* CuBiO₃ in No. 62: GGA-PBEsol bulk modulus 87 GPa
* ScMo₂In₄ in No. 139: GGA-PBEsol bulk modulus 123 GPa